Computed values

With DFT-PBE, we obtain for CsCu2Br3 (Cmcm) (-2.4% biaxial strain in the (001) plane) a distance from Cs to its farthest first-shell neighbor of 3.804 Å and a strain perpendicular to the (001) plane of 2.115 %.
Calculations on Cs2PNO6 (Pm) ((100)-plane biaxial strain: -2%) with DFT-PBEsol yield a distance from Cs to its farthest first-shell neighbor of 3.640 Å and a strain perpendicular to the (100) plane of 2.449 %.